Simulation summary

We ran RPBE//rev-vdW-DF2 on the reaction Rh(acac)(cod)* → Rh(cod)* + acac* on Rh(211) precovered with 5.6 Al per nm² (1.78 nm² cell, acac: acetylacetonate, cod: 1,5-cyclooctadiene) (remark: no saddle was found on the path) and found that its energy of the proposed path's top relative to the gas-phase reactant is -0.39 eV.